{"compound": "trigonal MoSeTe", "space_group": "No. 164", "method": "r2SCAN+D4", "calculated band gap [eV]": 0.6}